Computed values

crystal & system & functional & remark & result \\
\hline
free pair of neutral vanadium and strontium atoms & zero of energy at infinitely separated atoms, lowest electronic state obtained & scalar-relativistic r2SCAN & not checked against measurements & interatomic potential at 0.25 Å 9174.2 eV; interatomic potential at 0.3 Å 6054.1 eV; interatomic potential at 0.35 Å 4143.0 eV; interatomic potential at 0.4 Å 2838.1 eV; interatomic potential at 0.45 Å 2016.2 eV; interatomic potential at 0.5 Å 1482.5 eV \\
free pair of neutral cobalt and xenon atoms & zero of energy at infinitely separated atoms, lowest electronic state obtained & scalar-relativistic LDA & not checked against measurements & interatomic potential at 0.7 Å 674.6 eV; interatomic potential at 0.8 Å 413.1 eV; interatomic potential at 0.9 Å 252.3 eV; interatomic potential at 1 Å 154.0 eV; interatomic potential at 1.1 Å 96.10 eV; interatomic potential at 1.2 Å 61.85 eV \\
free pair of neutral bromine and ruthenium atoms & zero of energy at infinitely separated atoms, lowest electronic state obtained & scalar-relativistic r2SCAN & not checked against measurements & interatomic potential at 2.2 Å -3.178 eV \\
free pair of neutral argon and copper atoms & zero of energy at infinitely separated atoms, lowest electronic state obtained & scalar-relativistic PBE0 & not checked against measurements & interatomic potential at 0.5 Å 1004.2 eV; interatomic potential at 0.6 Å 543.6 eV; interatomic potential at 0.7 Å 299.9 eV; interatomic potential at 0.8 Å 175.5 eV; interatomic potential at 0.9 Å 108.6 eV; interatomic potential at 1 Å 69.73 eV \\
free pair of neutral silicon and zirconium atoms & zero of energy at infinitely separated atoms, lowest electronic state obtained & scalar-relativistic PBE0 & not checked against measurements & interatomic potential at 0.5 Å 1109.5 eV; interatomic potential at 0.6 Å 621.8 eV; interatomic potential at 0.7 Å 380.0 eV; interatomic potential at 0.8 Å 248.3 eV; interatomic potential at 0.9 Å 166.5 eV; interatomic potential at 1 Å 109.4 eV \\
free pair of neutral arsenic and tungsten atoms & zero of energy at infinitely separated atoms, lowest electronic state obtained & scalar-relativistic PBE0 & not checked against measurements & interatomic potential at 0.35 Å 8402.1 eV; interatomic potential at 0.4 Å 5707.3 eV; interatomic potential at 0.45 Å 4013.8 eV; interatomic potential at 0.5 Å 2886.2 eV; interatomic potential at 0.6 Å 1515.9 eV; interatomic potential at 0.7 Å 833.3 eV \\
free pair of neutral carbon and rhenium atoms & zero of energy at infinitely separated atoms, lowest electronic state obtained & scalar-relativistic PBE0 & not checked against measurements & interatomic potential at 0.5 Å 682.7 eV; interatomic potential at 0.6 Å 378.3 eV; interatomic potential at 0.7 Å 215.1 eV \\
free pair of neutral aluminum and lanthanum atoms & zero of energy at infinitely separated atoms, lowest electronic state obtained & scalar-relativistic ωB97M-V & not checked against measurements & interatomic potential at 0.25 Å 7724.9 eV; interatomic potential at 0.3 Å 5138.0 eV; interatomic potential at 0.35 Å 3512.7 eV; interatomic potential at 0.4 Å 2453.8 eV; interatomic potential at 0.45 Å 1769.7 eV; interatomic potential at 0.5 Å 1318.1 eV \\
an isolated pair of neutral Ni and Rb atoms & lowest electronic state found, relative to the separate atoms & scalar-relativistic PBE0 & not checked against measurements & interatomic potential at 1.2 Å 40.32 eV; interatomic potential at 1.3 Å 24.95 eV; interatomic potential at 1.4 Å 15.25 eV; interatomic potential at 1.5 Å 9.171 eV; interatomic potential at 1.6 Å 5.429 eV; interatomic potential at 1.8 Å 1.856 eV \\
free pair of neutral strontium and silver atoms & zero of energy at infinitely separated atoms, lowest electronic state obtained & scalar-relativistic r2SCAN & not checked against measurements & interatomic potential at 2.2 Å 0.298 eV; interatomic potential at 2.4 Å -0.735 eV; interatomic potential at 2.6 Å -1.235 eV \\
free pair of neutral beryllium and fluorine atoms & zero of energy at infinitely separated atoms, lowest electronic state obtained & scalar-relativistic CCSD(T) & not checked against measurements & interatomic potential at 0.25 Å 569.1 eV; interatomic potential at 0.3 Å 382.2 eV; interatomic potential at 0.35 Å 271.1 eV; interatomic potential at 0.4 Å 202.1 eV; interatomic potential at 0.45 Å 157.1 eV; interatomic potential at 0.5 Å 122.7 eV \\
free pair of neutral cobalt and thallium atoms & zero of energy at infinitely separated atoms, lowest electronic state obtained & scalar-relativistic MP2 & not checked against measurements & interatomic potential at 0.8 Å 468.3 eV; interatomic potential at 0.9 Å 288.3 eV \\